Calculated properties

Cu₂MoO₅ (C2/m) | Boltzmann equation in r²SCAN+U | κC/(κP + κC) at T = 300 K (r2SCAN+U phonon BTE): 23.09 % | mode-averaged phonon linewidth normalized by frequency at 300 K in r2SCAN with a Hubbard U correction: 5.1 %
NaMgAl₃ (I4̄m2) | G₀W₀@r²SCAN | G0W0 electron lifetime at 2 eV: 10.1 fs | G0W0 electron inelastic mean free path at 2 eV: 7.3 nm | G0W0 electron inelastic mean free path at 5 eV: 1.59 nm | G0W0 hole lifetime at 2 eV: 3.9 fs | hot-hole inelastic mean free path λh at 2 eV from one-shot GW: 2.6 nm